We ran r²SCAN on ZrNbMoN5 (P4mm) and found that its formation enthalpy is -0.90 eV/atom. We ran r2SCAN+U on Y3Al3V2O12 (Ia-3d, no. 230) and found that its formation enthalpy is -3.44 eV/atom. Measurements on CdGeAs2 (I-42d) find a formation enthalpy of -64.8 kJ/mol, or -0.168 eV/atom. When CdGeAs2 (P-4m2) is calculated with r2SCAN+rVV10, the formation enthalpy is -0.06 eV/atom. We ran r2SCAN+rVV10 on MgMnFeS3 (P4/nmm, no. 129) and found that its formation enthalpy is -1.09 eV/atom. When ZnMn4O5 (I-4, no. 82) is calculated with r2SCAN+U, the formation enthalpy is -1.90 eV/atom. When Ra5Pb2Te4 (R-3m) is calculated with optB86b-vdW, the formation enthalpy is -1.33 eV/atom. When CuGe3 (Cmcm) is calculated with r²SCAN, the formation enthalpy is 0.32 eV/atom. We ran r²SCAN on Sr3Cu2Se4 (C2/m, no. 12) (NSP calculation) and found that its formation enthalpy is -1.58 eV/atom.